Rh2Zn4GeSi (No. 187), (11-20) facet, 10.2 Å film / DFT-r2SCAN / mean nearest-neighbour (NN) spacing: 2.445 Å / film thickness t from the outermost nuclear positions: 8.530 Å / closest atom–atom distance: 2.239 Å
NbMo3 (R-3m), (0001) surface, 3.7 Å film / DFT-r2SCAN / mean nearest-neighbour (NN) spacing: 2.461 Å / film thickness t from the outermost nuclear positions: 2.340 Å / closest atom–atom distance: 2.340 Å
Pt3Cu4 (I4/mmm), (100) surface, 5.5 Å film / DFT-r2SCAN / mean nearest-neighbour (NN) spacing: 2.519 Å / film thickness t from the outermost nuclear positions: 4.597 Å / closest atom–atom distance: 2.436 Å
HfMn2 (No. 194), (10-10) facet, 12.6 Å film / DFT-PBEsol / mean nearest-neighbour (NN) spacing: 2.506 Å / film thickness t from the outermost nuclear positions: 11.34 Å / closest atom–atom distance: 2.296 Å
CrRu3 (No. 44), (100) facet, 6.7 Å film / DFT-r2SCAN (remark: doubtful) / mean nearest-neighbour (NN) spacing: 2.566 Å
Ca2GeP2 (Cmc21), (100) surface, 7.6 Å film / DFT-r2SCAN / mean nearest-neighbour (NN) spacing: 2.568 Å / film thickness t from the outermost nuclear positions: 6.753 Å / closest atom–atom distance: 2.375 Å
Au4InGa2 (R-3m), (10-11) surface, 7.3 Å film / DFT-r2SCAN / mean nearest-neighbour (NN) spacing: 2.616 Å / film thickness t from the outermost nuclear positions: 5.450 Å / closest atom–atom distance: 2.519 Å
Mg2HgZnS4 (No. 121), (100) facet, 11.3 Å film / DFT-HSE06 / mean nearest-neighbour (NN) spacing: 2.427 Å / film thickness t from the outermost nuclear positions: 12.17 Å / closest atom–atom distance: 2.120 Å
hcp calcium metal, (0001) facet, 9.6 Å film / DFT-r2SCAN / mean nearest-neighbour (NN) spacing: 3.897 Å / film thickness t from the outermost nuclear positions: 6.333 Å / closest atom–atom distance: 3.897 Å
AcFBrI (R3m), sheet, 3 layers / r2SCAN+D3(BJ) / mean nearest-neighbour (NN) spacing: 2.926 Å / thickness excluding van der Waals radii: 19.23 Å / mean spacing of neighbouring layers: 7.485 Å
Hg3Se2Te (No. 9), (010) facet, 13.3 Å film / DFT-r2SCAN / mean nearest-neighbour (NN) spacing: 2.648 Å / film thickness t from the outermost nuclear positions: 11.71 Å / closest atom–atom distance: 2.605 Å
Hf2CN (No. 129), (110) facet, 4.6 Å film / DFT-r2SCAN / mean nearest-neighbour (NN) spacing: 2.192 Å / film thickness t from the outermost nuclear positions: 2.385 Å / closest atom–atom distance: 2.134 Å
YPd7Si2 (I4/mmm), (100) surface, 6.0 Å film / DFT-r2SCAN / mean nearest-neighbour (NN) spacing: 2.498 Å / film thickness t from the outermost nuclear positions: 4.087 Å / closest atom–atom distance: 2.401 Å
Ge5S2Se2Te (No. 8), (010) facet, 7.8 Å film / DFT-PBEsol / mean nearest-neighbour (NN) spacing: 2.513 Å / film thickness t from the outermost nuclear positions: 6.415 Å / closest atom–atom distance: 2.381 Å
MgIrZn2 (I-4m2), (100) surface, 7.5 Å film / DFT-r2SCAN / mean nearest-neighbour (NN) spacing: 2.589 Å / film thickness t from the outermost nuclear positions: 6.150 Å / closest atom–atom distance: 2.531 Å
wurtzite-derived beryllium silicon nitride, (100) facet, 5.0 Å film / DFT-HSE06 / mean nearest-neighbour (NN) spacing: 1.618 Å / film thickness t from the outermost nuclear positions: 3.208 Å / closest atom–atom distance: 1.568 Å